| Compound | Symmetry | Functional | Result |
|---|---|---|---|
| Ta4V6GeSi | P-3m1 | PET-OMAD-S (machine-learned potential) | formation energy from the elements -0.33 eV atom⁻¹ |
| Mo2SSe3 | Pmm2 | HSE06+D3 | computed bandgap 1.38 eV |